Relaxed structures from a DFT study of Li on Zn's site in Zn4SeS3 (P-43m)

They can include metastable forms and reference structures, such as a clean host or a free molecule. Learned potentials proposed many of the starting structures, and made any amorphous part.

A periodic cell (LiS18Se6Zn23, charge -1), relaxed in r2SCAN:
48
Lattice="-5.4591 -5.4591 5.4591 -5.4591 5.4591 5.4591 -5.4591 0 -10.9182" pbc="T T T"
Zn -9.484 -1.396 -6.863
Zn -6.854 1.434 -6.871
S -8.168 -2.699 -5.504
Se -5.45 0.005 -5.475
S -8.196 2.731 -5.453
Se -10.896 -5.435 -5.441
Zn -6.873 -1.405 -4.104
Zn -9.518 1.4 -4.063
Li -9.476 -4.019 -4.021
Zn -12.319 -1.398 -4.025
S -10.956 -2.703 -2.713
S -5.473 -2.728 -2.73
S -13.656 0.013 -2.719
S -8.19 -0.008 -2.733
S -2.73 -0.008 -2.738
S -10.908 2.731 -2.742
S -5.442 2.711 -2.733
Zn -6.875 -4.097 -1.416
Zn -9.562 -1.404 -1.415
Zn -4.06 -1.41 -1.409
Zn -12.322 1.438 -1.396
Zn -6.862 1.391 -1.409
Zn -9.492 4.058 -1.409
S -8.188 -2.726 -0.015
Se -10.927 0.007 0.009
Se -5.456 -0.006 -0.002
S -8.187 2.706 0.013
Zn -9.508 -4.065 1.381
Zn -12.327 -1.399 1.423
Zn -6.864 -1.41 1.396
Zn -9.532 1.396 1.411
Zn -4.045 1.405 1.392
Zn -6.857 4.046 1.401
S -5.466 -2.722 2.733
S -8.191 -0.006 2.733
S -2.721 0.012 2.712
S -5.453 2.72 2.726
S -13.621 -0.047 2.755
Zn -6.836 -4.095 4.077
Zn -9.518 -1.41 4.065
Zn -6.855 1.399 4.064
Zn -4.088 4.084 4.086
S -8.178 -2.727 5.453
Se -10.909 -0.003 5.471
Se -5.462 -0.009 5.454
S -8.194 2.724 5.46
Zn -6.831 4.084 6.825
Zn -9.52 1.405 6.878

A periodic cell (LiS18Se6Zn23, charge +1), relaxed in r2SCAN:
48
Lattice="-5.4591 -5.4591 5.4591 -5.4591 5.4591 5.4591 -5.4591 0 -10.9182" pbc="T T T"
Zn -6.96 -1.346 -9.396
Zn -6.956 1.222 -6.901
Zn -9.584 -1.483 -6.786
S -8.055 -2.665 -5.569
Se -5.389 0.033 -5.512
S -8.14 2.686 -5.484
Se -11.136 -4.904 -4.9
Zn -6.767 -1.399 -4.143
Zn -9.545 1.396 -4.082
Li -9.02 -3.948 -3.956
S -11.221 -3.279 -3.288
S -8.112 0.033 -2.809
S -10.871 2.781 -2.785
S -13.603 0.008 -2.731
S -2.716 -0.005 -2.684
Zn -14.708 -1.643 -1.645
Zn -4.066 -1.405 -1.381
Zn -6.827 1.44 -1.41
Zn -12.23 1.46 -1.449
Zn -9.45 4.051 -1.411
Zn -9.093 -1.081 -1.109
S -8.112 -2.766 0.02
Se -10.9 -0.011 -0.04
Se -5.504 -0.025 -0.002
S -8.167 2.715 0.016
Zn -9.485 -4.067 1.413
Zn -12.272 -1.428 1.397
Zn -9.507 1.409 1.406
Zn -4.167 1.403 1.398
Zn -6.874 4.095 1.389
Zn -6.829 -1.419 1.47
S -10.891 -2.75 2.694
S -8.182 0.016 2.735
S -10.897 2.736 2.72
S -5.497 -2.789 2.792
S -13.519 -0.108 2.778
S -2.945 -0.044 2.764
S -5.518 2.761 2.784
Zn -9.609 -1.323 3.989
Zn -12.267 1.364 4.026
Zn -6.994 -3.985 4.122
Zn -6.888 1.388 4.125
S -8.407 -2.691 5.405
Se -10.904 0.031 5.496
Se -5.499 -0.038 5.498
S -8.172 2.771 5.506
Zn -7.009 -1.445 6.727
Zn -9.522 1.425 6.884

A periodic cell (LiS18Se6Zn23, atomic moments summing to 0.7 μB), relaxed in r2SCAN:
48
Lattice="-5.4591 -5.4591 5.4591 -5.4591 5.4591 5.4591 -5.4591 0 -10.9182" pbc="T T T"
Zn -6.849 -1.396 -9.511
Zn -9.498 -1.397 -6.873
Zn -6.864 1.42 -6.866
S -8.17 -2.709 -5.529
Se -5.444 -0.001 -5.472
S -8.195 2.72 -5.448
Zn -6.882 -1.415 -4.106
Zn -9.52 1.386 -4.062
Li -9.435 -3.99 -3.991
Zn -12.323 -1.398 -4.037
S -10.974 -2.717 -2.719
S -5.472 -2.729 -2.738
S -8.192 -0.019 -2.737
S -2.722 -0.008 -2.733
S -10.9 2.724 -2.739
S -5.443 2.705 -2.734
Zn -6.877 -4.093 -1.425
Zn -14.965 -1.393 -1.388
Zn -9.555 -1.417 -1.427
Zn -4.065 -1.412 -1.413
Zn -12.323 1.423 -1.414
Zn -6.861 1.386 -1.411
Zn -9.489 4.045 -1.399
S -8.192 -2.733 -0.023
Se -10.93 -0.001 -0.001
Se -5.454 -0.008 -0.003
S -8.182 2.7 0.014
Zn -9.509 -4.06 1.381
Zn -12.316 -1.413 1.419
Zn -6.876 -1.401 1.382
Zn -9.535 1.394 1.401
Zn -4.05 1.403 1.384
Zn -6.856 4.044 1.398
S -5.471 -2.714 2.719
S -13.623 -0.069 2.747
S -8.194 0 2.727
S -2.725 0.009 2.716
S -5.451 2.722 2.728
Zn -6.852 -4.042 4.062
Zn -9.525 -1.402 4.055
Zn -6.858 1.402 4.062
Se -5.466 -0.013 5.448
Se -5.482 5.442 5.436
S -8.188 -2.721 5.45
Se -10.915 -0.008 5.461
S -8.192 2.727 5.459
Zn -9.535 1.403 6.866
S -8.199 0.008 8.186

A periodic cell (LiS18Se6Zn23, charge +1), relaxed in r2SCAN with forces of up to 0.20 eV/Å left:
48
Lattice="-5.4591 -5.4591 5.4591 -5.4591 5.4591 5.4591 -5.4591 0 -10.9182" pbc="T T T"
Zn -6.907 1.22 -6.97
S -8.027 -2.673 -5.622
Se -5.374 0.013 -5.554
S -8.105 2.672 -5.535
Se -11.133 -4.949 -4.961
Li -8.913 -4.237 -4.268
Zn -6.759 -1.412 -4.175
Zn -9.507 1.378 -4.134
S -11.137 -3.318 -3.355
S -13.584 -0.017 -2.758
S -8.096 0.017 -2.841
S -10.84 2.765 -2.84
S -2.699 -0.029 -2.717
Zn -14.703 -1.643 -1.658
Zn -12.194 1.45 -1.5
Zn -4.058 -1.424 -1.418
Zn -6.798 1.423 -1.448
Zn -9.435 4.032 -1.445
Zn -9.085 -1.119 -1.171
Se -10.875 -0.042 -0.092
S -8.106 -2.782 -0.021
Se -5.484 -0.04 -0.033
S -8.146 2.693 -0.021
Zn -9.467 -4.099 1.367
Zn -12.237 -1.455 1.365
Zn -6.81 -1.441 1.429
Zn -9.49 1.385 1.363
Zn -4.153 1.391 1.37
Zn -6.855 4.073 1.357
Zn -1.502 -1.379 1.492
S -10.856 -2.771 2.655
S -13.489 -0.136 2.75
S -2.929 -0.055 2.735
S -8.163 -0.003 2.7
S -10.88 2.719 2.674
S -5.479 -2.813 2.754
S -5.5 2.751 2.766
Zn -9.594 -1.329 3.962
Zn -12.258 1.362 3.981
Zn -6.99 -3.991 4.075
Zn -4.117 -1.498 4.096
Zn -6.866 1.361 4.099
S -8.386 -2.697 5.381
Se -5.475 -0.06 5.472
Se -10.902 0.02 5.458
S -8.163 2.75 5.468
Zn -6.961 -1.481 6.71
Zn -9.506 1.392 6.847

A periodic cell (LiS36Se12Zn47, charge -1), relaxed in r2SCAN:
96
Lattice="5.4591 10.9182 5.4591 5.4591 5.4591 -10.9182 -5.4591 10.9182 -5.4591" pbc="T T T"
S -0.003 13.651 -13.643
Zn 1.426 14.989 -12.328
S 2.736 8.195 -10.919
Se 0.003 10.918 -10.917
S 2.734 13.643 -10.911
Se -0.004 16.382 -10.927
S 2.729 19.114 -10.93
Zn 4.065 9.517 -9.488
Zn 1.402 12.323 -9.52
Zn -1.389 14.986 -9.523
Zn 4.062 14.977 -9.52
Zn 1.399 17.779 -9.54
Zn 4.052 20.435 -9.53
S 2.733 5.461 -8.185
S 0.004 8.188 -8.19
S 5.419 8.22 -8.167
S -2.726 10.92 -8.185
S 2.714 10.934 -8.181
S 0.012 13.654 -8.2
S 5.462 13.65 -8.188
S 2.73 16.386 -8.191
S 0.004 19.109 -8.19
S 5.462 19.117 -8.193
S 2.73 21.841 -8.186
Zn 4.067 6.896 -6.872
Zn 6.819 9.51 -6.878
Zn 4.057 12.319 -6.857
Zn -1.412 12.355 -6.85
Zn 1.399 14.98 -6.863
Zn 6.867 14.976 -6.857
Zn 4.067 17.778 -6.863
Zn 1.402 20.436 -6.858
Zn 6.87 20.436 -6.854
Zn 4.067 23.242 -6.859
Zn 1.396 9.526 -6.849
S 2.728 2.729 -5.455
Se 0.001 5.459 -5.457
S -2.725 8.192 -5.463
Se -0.008 10.922 -5.463
S 2.727 13.65 -5.455
S 8.189 13.646 -5.456
S -2.708 13.679 -5.499
Se 0.016 16.392 -5.465
Se 5.46 16.379 -5.456
S 2.74 19.109 -5.46
S 2.717 8.194 -5.447
Se -5.431 10.943 -5.432
Se 5.453 10.932 -5.443
Zn 1.398 6.864 -4.056
Zn 4.054 9.52 -4.06
Zn 1.378 12.32 -4.06
Zn 6.858 12.324 -4.059
Zn -1.419 14.969 -4.099
Zn 4.06 14.976 -4.057
Zn 9.548 15.007 -4.093
Zn 1.4 17.784 -4.059
Zn 6.876 17.781 -4.06
Zn -1.41 9.531 -4.033
Li -4.023 12.366 -4.023
Zn 4.059 20.444 -4.048
S -0.001 2.736 -2.723
S -2.732 5.466 -2.732
S 2.738 5.475 -2.745
S 0.008 8.184 -2.725
S -2.711 10.882 -2.711
S 2.726 10.927 -2.729
S 5.459 13.65 -2.72
S -0.013 13.655 -2.73
S -2.73 16.375 -2.73
S 2.732 16.382 -2.73
S 0.003 19.105 -2.729
Zn 1.43 4.059 -1.394
Zn -1.392 6.859 -1.393
Zn 4.061 6.86 -1.401
Zn 1.398 9.518 -1.397
Zn -1.421 12.281 -1.42
Zn 4.055 12.319 -1.393
Zn 1.389 14.975 -1.407
Zn 6.87 14.985 -1.401
Zn -1.406 17.775 -1.406
Zn 4.059 17.783 -1.393
Zn 1.367 20.466 -1.37
Se -0.002 5.454 -0.002
S 2.73 8.191 0.004
Se 0.009 10.918 0.009
Se 5.462 10.921 0.001
S 2.725 13.657 0.004
Se 0.001 16.381 0.002
Zn 1.396 6.846 1.397
Zn 4.062 9.517 1.408
Zn 1.402 12.314 1.403
Zn 6.859 12.322 1.417
Zn 4.065 14.976 1.41
Zn 1.399 17.794 1.399
S 2.73 10.92 2.73
Zn 4.091 12.283 4.09

A periodic cell (LiS36Se12Zn47, charge +1), relaxed in r2SCAN:
96
Lattice="5.4591 10.9182 5.4591 5.4591 5.4591 -10.9182 -5.4591 10.9182 -5.4591" pbc="T T T"
Zn 1.412 14.939 -12.313
Zn 4.077 23.264 -12.298
Zn 1.761 20.714 -12.058
Se -0.041 16.359 -10.979
Se 5.432 10.864 -10.92
S 2.731 13.601 -10.921
S 2.747 19.033 -10.932
Se 5.432 21.816 -10.925
Se 5.232 5.991 -10.373
Zn 3.904 9.461 -9.678
Zn 1.41 12.279 -9.54
Zn 6.81 12.304 -9.543
Zn -1.412 14.962 -9.545
Zn 4.043 14.96 -9.55
Zn 1.333 17.742 -9.545
Zn 6.866 17.76 -9.493
Zn 4.033 20.417 -9.517
Zn 6.783 23.237 -9.507
S 5.135 7.611 -8.755
S 2.727 10.847 -8.219
S -2.758 10.966 -8.187
S 0.022 13.636 -8.246
S 5.444 13.634 -8.204
S 2.701 16.366 -8.238
S 5.403 19.079 -8.22
S 2.691 21.832 -8.215
S 8.127 21.849 -8.196
S 5.401 24.586 -8.192
S 8.204 16.369 -8.136
Zn 3.894 6.687 -6.918
Zn 1.362 9.486 -6.888
Zn 4.029 12.301 -6.921
Zn -1.358 12.361 -6.869
Zn 1.391 14.964 -6.899
Zn 6.822 14.967 -6.861
Zn 3.998 17.765 -6.888
Zn 1.363 20.431 -6.884
Zn 6.712 20.499 -6.933
Zn 3.984 23.26 -6.873
Zn 9.399 17.876 -6.817
S -2.65 13.724 -5.565
S 2.731 8.154 -5.534
Se -0.021 10.883 -5.489
Se 5.431 10.887 -5.508
S 2.697 13.603 -5.502
S 8.188 13.675 -5.455
Se 5.376 16.343 -5.496
Se 0.031 16.398 -5.486
S 2.7 19.12 -5.476
S 7.945 19.132 -5.533
Se 5.386 21.877 -5.472
S -2.756 8.186 -5.419
Zn 1.41 6.832 -4.101
Zn 4.037 9.463 -4.089
Zn 1.375 12.275 -4.093
Zn 6.822 12.323 -4.072
Zn 3.993 14.943 -4.089
Zn -1.346 14.956 -4.13
Zn 1.4 17.776 -4.074
Zn 6.712 17.757 -4.078
Zn 4.023 20.451 -4.09
Zn -1.357 9.495 -4.017
Li -3.576 12.402 -3.963
Zn 9.385 15.008 -3.949
S 2.726 5.456 -2.77
S 5.437 8.172 -2.752
S 2.704 10.865 -2.772
S -0.003 13.619 -2.75
S 5.366 13.589 -2.76
S -2.675 16.407 -2.785
S 0.028 8.125 -2.738
S -2.646 10.796 -2.65
S 7.928 16.291 -2.701
S 2.692 16.359 -2.734
S -0.012 19.145 -2.713
S 5.37 19.105 -2.73
Zn 1.648 20.238 -1.6
Zn 1.411 4.061 -1.428
Zn -1.403 6.827 -1.411
Zn 4.042 6.836 -1.418
Zn 1.395 9.473 -1.413
Zn -1.339 12.228 -1.417
Zn 3.989 12.264 -1.417
Zn 1.373 14.943 -1.406
Zn 4.02 17.737 -1.394
Zn 6.687 14.88 -1.346
S 2.724 8.157 0.005
Se 0.05 10.882 0.028
Se 5.424 10.903 -0.015
S 2.703 13.625 -0.002
S 8.116 13.638 0.012
Se 5.386 16.362 0.034
Zn 4.019 9.53 1.383
Zn 6.773 12.323 1.4
Zn 3.992 14.96 1.424
S 5.405 13.644 2.759

A periodic cell (LiS18Se6Zn23, charge +1), relaxed in HSE06 with forces of up to 0.13 eV/Å left:
48
Lattice="-5.4591 -5.4591 5.4591 -5.4591 5.4591 5.4591 -5.4591 0 -10.9182" pbc="T T T"
Zn -6.954 -1.343 -9.395
Zn -6.944 1.223 -6.897
Zn -9.587 -1.487 -6.777
S -8.065 -2.677 -5.553
Se -5.383 0.034 -5.513
S -8.143 2.692 -5.491
Se -10.951 -0.032 -5.415
Se -11.116 -4.89 -4.886
Zn -6.767 -1.395 -4.145
Zn -9.542 1.397 -4.085
Li -9.01 -3.952 -3.959
S -11.199 -3.291 -3.3
S -8.119 0.028 -2.811
S -10.871 2.779 -2.788
S -13.604 0.004 -2.723
S -2.713 -0.009 -2.681
Zn -14.729 -1.617 -1.618
Zn -4.069 -1.406 -1.379
Zn -6.825 1.441 -1.418
Zn -12.232 1.46 -1.445
Zn -9.451 4.056 -1.417
Zn -9.111 -1.101 -1.128
Se -10.903 -0.021 -0.051
S -8.119 -2.769 0.015
Se -5.514 -0.028 -0.008
S -8.168 2.715 0.013
Zn -9.485 -4.073 1.412
Zn -12.276 -1.422 1.389
Zn -9.515 1.406 1.398
Zn -4.184 1.398 1.4
Zn -6.872 4.093 1.389
Zn -6.826 -1.426 1.468
S -10.89 -2.745 2.686
S -8.183 0.017 2.73
S -10.898 2.739 2.717
S -5.493 -2.798 2.792
S -13.526 -0.094 2.766
S -2.946 -0.04 2.769
S -5.516 2.771 2.798
Zn -9.612 -1.318 3.992
Zn -12.266 1.364 4.025
Zn -6.991 -3.987 4.126
Zn -6.885 1.383 4.126
S -8.408 -2.692 5.416
Se -10.906 0.034 5.5
S -8.165 2.774 5.506
Zn -6.996 -1.44 6.729
Zn -9.516 1.421 6.881

A periodic cell (LiS18Se6Zn23, net moment 1 μB), relaxed in HSE06 with forces of up to 0.13 eV/Å left:
48
Lattice="-5.4591 -5.4591 5.4591 -5.4591 5.4591 5.4591 -5.4591 0 -10.9182" pbc="T T T"
Zn -6.879 -1.42 -9.438
S -8.192 0.022 -8.181
Zn -9.504 -1.397 -6.853
Zn -6.838 1.412 -6.849
S -8.2 -2.743 -5.513
Se -5.448 -0.019 -5.458
S -8.18 2.716 -5.44
Zn -6.89 -1.433 -4.103
Zn -9.522 1.377 -4.063
Li -9.406 -3.972 -3.971
Zn -12.307 -1.397 -4.047
S -10.963 -2.757 -2.758
S -8.194 -0.027 -2.739
S -2.711 -0.004 -2.718
S -10.897 2.722 -2.727
S -5.448 2.705 -2.728
Zn -6.891 -4.096 -1.442
Zn -14.886 -1.414 -1.413
Zn -9.555 -1.439 -1.438
Zn -4.079 -1.406 -1.409
Zn -12.31 1.413 -1.39
Zn -6.869 1.383 -1.413
Zn -9.49 4.057 -1.397
S -8.193 -2.744 -0.025
Se -10.919 -0.019 -0.012
Se -5.457 0.005 0.002
S -8.177 2.711 0.016
Zn -9.518 -4.064 1.383
Zn -12.307 -1.403 1.419
Zn -6.883 -1.397 1.372
Zn -9.536 1.384 1.392
Zn -4.051 1.408 1.39
Zn -6.851 4.056 1.388
S -5.465 -2.701 2.712
S -13.655 -0.053 2.713
S -8.187 0.003 2.729
S -10.926 2.724 2.722
S -5.446 2.749 2.749
Zn -6.885 -3.98 4.03
Zn -9.534 -1.394 4.045
Zn -6.859 1.395 4.063
Se -5.469 -0.004 5.446
Se -5.525 5.404 5.393
S -8.198 -2.703 5.456
Se -10.921 0.006 5.451
S -8.179 2.749 5.464
Zn -9.535 1.406 6.856
S -8.183 0.022 8.173

A periodic cell (LiS18Se6Zn23, charge -1), relaxed in HSE06:
48
Lattice="-5.4591 -5.4591 5.4591 -5.4591 5.4591 5.4591 -5.4591 0 -10.9182" pbc="T T T"
Zn -9.488 -1.402 -6.855
Zn -6.844 1.429 -6.876
Zn -9.545 4.088 -6.827
S -8.18 -2.71 -5.489
Se -5.454 0.003 -5.468
S -8.191 2.725 -5.457
Se -10.887 -5.43 -5.432
Zn -6.875 -1.411 -4.102
Zn -9.521 1.399 -4.065
Li -9.48 -4.025 -4.024
Zn -12.31 -1.402 -4.029
S -10.942 -2.712 -2.724
S -5.469 -2.729 -2.728
S -8.19 -0.008 -2.735
S -2.726 -0.005 -2.736
S -10.913 2.726 -2.738
S -5.447 2.714 -2.733
Zn -6.879 -4.096 -1.419
Zn -9.559 -1.41 -1.418
Zn -4.061 -1.405 -1.406
Zn -12.328 1.432 -1.387
Zn -6.864 1.391 -1.408
Zn -9.499 4.066 -1.414
S -8.185 -2.727 -0.011
Se -10.925 0.003 0.004
Se -5.456 0 -0.002
S -8.19 2.713 0.01
Zn -9.512 -4.067 1.381
Zn -12.331 -1.392 1.418
Zn -6.861 -1.404 1.394
Zn -9.535 1.393 1.405
Zn -4.045 1.403 1.394
Zn -6.853 4.051 1.398
S -5.468 -2.723 2.73
S -13.631 -0.035 2.745
S -8.191 -0.002 2.733
S -2.724 0.008 2.717
S -5.452 2.723 2.728
Zn -6.828 -4.097 4.086
Zn -9.522 -1.407 4.065
Zn -6.851 1.398 4.068
S -8.182 -2.727 5.451
Se -10.91 0.002 5.468
Se -5.46 -0.007 5.456
S -8.192 2.728 5.459
Zn -6.825 4.088 6.826
Zn -9.519 1.404 6.875
S -8.194 0.009 8.195

A periodic cell (LiS18Se6Zn23, net moment 1 μB), relaxed in HSE06:
48
Lattice="-5.4591 -5.4591 5.4591 -5.4591 5.4591 5.4591 -5.4591 0 -10.9182" pbc="T T T"
Zn -6.886 -1.438 -9.436
S -8.189 0.014 -8.183
Zn -6.831 1.408 -6.851
Zn -9.5 -1.398 -6.844
S -8.189 -2.739 -5.513
Se -10.917 -0.003 -5.458
Se -5.447 -0.018 -5.459
S -8.17 2.712 -5.438
Zn -6.887 -1.431 -4.101
Zn -9.511 1.381 -4.056
Li -9.4 -3.988 -3.973
Zn -12.297 -1.4 -4.037
S -10.957 -2.755 -2.748
S -13.638 0.014 -2.733
S -8.186 -0.025 -2.733
S -2.72 -0.018 -2.722
S -10.891 2.718 -2.722
S -5.436 2.703 -2.726
Zn -6.888 -4.102 -1.427
Zn -14.883 -1.432 -1.416
Zn -9.554 -1.438 -1.437
Zn -4.083 -1.415 -1.404
Zn -12.299 1.41 -1.379
Zn -6.86 1.382 -1.41
Zn -9.481 4.054 -1.389
S -8.191 -2.738 -0.016
Se -10.907 -0.022 0.001
Se -5.456 -0.003 0.005
S -8.178 2.699 0.018
Zn -9.514 -4.067 1.381
Zn -12.299 -1.405 1.428
Zn -6.875 -1.402 1.383
Zn -9.532 1.385 1.405
Zn -4.051 1.395 1.392
Zn -6.852 4.045 1.39
S -5.462 -2.713 2.725
S -13.639 -0.062 2.73
S -8.189 -0.006 2.735
S -10.934 2.717 2.728
S -5.45 2.733 2.748
Zn -6.894 -3.996 4.029
Zn -9.529 -1.399 4.062
Zn -6.857 1.383 4.071
Se -5.56 5.354 5.36
S -8.192 -2.716 5.468
Se -10.916 -0.002 5.467
S -8.188 2.731 5.465
Zn -9.535 1.393 6.873

A periodic cell (LiS18Se6Zn23, charge +1), relaxed in DD-RSH-CAM:
48
Lattice="-5.4591 -5.4591 5.4591 -5.4591 5.4591 5.4591 -5.4591 0 -10.9182" pbc="T T T"
Zn -6.947 -1.338 -9.397
Zn -6.941 1.231 -6.899
Zn -9.583 -1.489 -6.774
S -8.072 -2.69 -5.539
Se -5.388 0.034 -5.512
S -8.145 2.697 -5.488
Se -11.089 -4.887 -4.881
Zn -6.768 -1.4 -4.144
Zn -9.545 1.398 -4.091
Li -8.998 -3.957 -3.966
S -11.155 -3.287 -3.293
S -8.12 0.027 -2.823
S -10.869 2.786 -2.787
S -13.605 0.009 -2.721
S -2.716 -0.01 -2.673
Zn -14.76 -1.579 -1.584
Zn -4.071 -1.409 -1.376
Zn -6.828 1.436 -1.42
Zn -12.234 1.462 -1.447
Zn -9.447 4.063 -1.421
Zn -9.127 -1.134 -1.162
Se -10.9 -0.026 -0.065
S -8.121 -2.779 0.012
Se -5.512 -0.027 -0.002
S -8.168 2.718 0.006
Zn -9.484 -4.076 1.418
Zn -12.275 -1.419 1.385
Zn -9.512 1.398 1.388
Zn -4.19 1.405 1.41
Zn -6.878 4.094 1.389
Zn -6.831 -1.431 1.464
S -10.894 -2.746 2.691
S -13.534 -0.08 2.749
S -8.181 0.013 2.729
S -10.892 2.731 2.711
S -5.495 -2.794 2.794
S -2.943 -0.037 2.767
S -5.525 2.781 2.806
Zn -9.608 -1.322 3.994
Zn -12.266 1.362 4.021
Zn -6.984 -3.991 4.131
Zn -6.895 1.387 4.124
S -8.405 -2.699 5.423
Se -10.904 0.031 5.497
Se -5.504 -0.037 5.498
S -8.168 2.778 5.511
Zn -6.994 -1.445 6.74
Zn -9.515 1.425 6.884

A periodic cell (LiS18Se6Zn23, net moment 1 μB), relaxed in DD-RSH-CAM with forces of up to 0.15 eV/Å left:
48
Lattice="-5.4591 -5.4591 5.4591 -5.4591 5.4591 5.4591 -5.4591 0 -10.9182" pbc="T T T"
Zn -6.884 -1.424 -9.422
S -8.194 0.023 -8.173
Zn -9.505 -1.402 -6.849
Zn -6.826 1.407 -6.848
S -8.218 -2.762 -5.5
Se -5.452 -0.029 -5.453
S -8.173 2.713 -5.441
Zn -6.895 -1.443 -4.102
Zn -9.52 1.378 -4.061
Li -9.4 -3.97 -3.968
Zn -12.302 -1.402 -4.046
S -10.949 -2.779 -2.779
S -8.195 -0.031 -2.739
S -2.709 0.001 -2.713
S -10.898 2.721 -2.721
S -5.449 2.706 -2.726
Zn -6.9 -4.096 -1.453
Zn -9.556 -1.451 -1.446
Zn -14.866 -1.417 -1.417
Zn -4.079 -1.401 -1.408
Zn -12.311 1.41 -1.382
Zn -6.872 1.382 -1.415
Zn -9.487 4.06 -1.397
S -8.196 -2.748 -0.025
Se -10.913 -0.027 -0.016
Se -5.457 0.01 0.003
S -8.173 2.716 0.017
Zn -9.519 -4.068 1.386
Zn -12.307 -1.4 1.42
Zn -6.886 -1.394 1.367
Zn -9.535 1.385 1.388
Zn -4.053 1.41 1.396
Zn -6.849 4.063 1.39
S -5.466 -2.698 2.708
S -13.673 -0.042 2.694
S -8.186 0.006 2.73
S -10.924 2.722 2.722
S -5.443 2.758 2.755
Zn -6.889 -3.966 4.028
Zn -9.537 -1.389 4.045
Zn -6.86 1.401 4.062
Se -10.927 0.013 5.445
Se -5.47 -0.002 5.446
Se -5.521 5.407 5.398
S -8.202 -2.7 5.458
S -8.177 2.756 5.466
Zn -9.535 1.407 6.851
S -8.179 0.025 8.169

A periodic cell (LiS18Se6Zn23, charge -1), relaxed in DD-RSH-CAM:
48
Lattice="-5.4591 -5.4591 5.4591 -5.4591 5.4591 5.4591 -5.4591 0 -10.9182" pbc="T T T"
Zn -9.489 -1.406 -6.851
Zn -6.84 1.426 -6.88
S -8.192 -2.723 -5.477
Se -5.456 0.001 -5.466
S -8.19 2.722 -5.459
Se -10.873 -5.418 -5.419
Zn -6.88 -1.415 -4.102
Zn -9.521 1.398 -4.065
Zn -12.28 4.092 -4.091
Li -9.48 -4.026 -4.024
Zn -12.306 -1.407 -4.029
S -10.93 -2.725 -2.736
S -5.47 -2.727 -2.727
S -8.19 -0.009 -2.734
S -2.724 -0.002 -2.735
S -10.916 2.723 -2.736
S -5.449 2.716 -2.736
Zn -6.883 -4.095 -1.424
Zn -15.002 -1.368 -1.363
Zn -9.559 -1.414 -1.423
Zn -4.06 -1.404 -1.405
Zn -12.332 1.429 -1.383
Zn -6.864 1.392 -1.408
Zn -9.502 4.07 -1.418
S -8.185 -2.726 -0.012
Se -10.923 0.001 0.002
Se -5.455 0.002 -0.002
S -8.192 2.715 0.009
Zn -9.511 -4.066 1.38
Zn -12.335 -1.389 1.415
Zn -6.862 -1.403 1.394
Zn -9.537 1.394 1.404
Zn -4.044 1.403 1.394
Zn -6.853 4.052 1.397
S -5.469 -2.722 2.731
S -13.643 -0.025 2.733
S -8.191 -0.001 2.733
S -2.725 0.005 2.718
S -5.45 2.725 2.73
Zn -6.823 -4.097 4.091
Zn -9.524 -1.406 4.065
Zn -6.851 1.399 4.068
S -8.181 -2.726 5.45
Se -10.912 0.006 5.467
Se -5.46 -0.008 5.456
S -8.19 2.73 5.462
Zn -9.518 1.405 6.876
S -8.192 0.006 8.194

A periodic cell (LiS18Se6Zn23, net moment 1 μB), relaxed in DD-RSH-CAM:
48
Lattice="-5.4591 -5.4591 5.4591 -5.4591 5.4591 5.4591 -5.4591 0 -10.9182" pbc="T T T"
Zn -6.889 -1.441 -9.419
S -8.193 0.02 -8.178
Zn -6.824 1.406 -6.851
Zn -9.5 -1.399 -6.839
S -8.204 -2.755 -5.503
Se -5.448 -0.021 -5.454
S -8.165 2.707 -5.433
Zn -6.892 -1.437 -4.102
Zn -9.509 1.377 -4.055
Li -9.404 -3.993 -3.979
Zn -12.293 -1.4 -4.036
S -10.947 -2.773 -2.765
S -5.478 -2.742 -2.732
S -13.633 0.021 -2.737
S -8.185 -0.029 -2.732
S -2.714 -0.019 -2.716
S -10.887 2.714 -2.718
S -5.435 2.702 -2.727
Zn -6.894 -4.102 -1.433
Zn -14.864 -1.435 -1.418
Zn -9.555 -1.445 -1.443
Zn -4.086 -1.414 -1.404
Zn -12.297 1.409 -1.373
Zn -6.861 1.381 -1.411
Zn -9.482 4.058 -1.389
S -8.191 -2.739 -0.018
Se -10.903 -0.026 -0.002
Se -5.456 0 0.006
S -8.18 2.698 0.017
Zn -9.51 -4.071 1.382
Zn -12.298 -1.401 1.427
Zn -6.876 -1.401 1.381
Zn -9.534 1.384 1.405
Zn -4.057 1.4 1.397
Zn -6.852 4.046 1.388
S -5.457 -2.709 2.723
S -13.655 -0.052 2.714
S -8.19 -0.007 2.735
S -5.451 2.743 2.758
Zn -6.898 -3.98 4.026
Zn -9.531 -1.398 4.062
Zn -6.858 1.383 4.071
Se -5.561 5.353 5.359
S -8.195 -2.711 5.475
Se -10.918 0.003 5.464
Se -5.458 -0.002 5.46
S -8.18 2.74 5.464
Zn -9.532 1.397 6.867
